compound  system  functional  remark  defect-induced increase in the s-electron population of the atom's sphere
amorphous form of InGaZnO$_4$  In atom (with a share of the trapped electrons; neighbours O at 2.11, 2.27, 2.32, 2.40 and 2.44 Å; nearest metal Ga at 2.65 Å; 2.29 Å from the defect) at an O vacancy holding one H (charge -1; as H on metal; the missing O was bonded to 3 In and 1 Ga; nearest metals Ga at 2.0 Å, Ga at 2.2 Å, In at 2.3 Å, In at 2.3 Å and In at 2.9 Å)  r2SCAN meta-GGA  a learned potential made the glass; metals trap two of the electrons, and in HSE06 such forms are almost never as stable as charge +1; includes a lasting rearrangement of the glass  0.15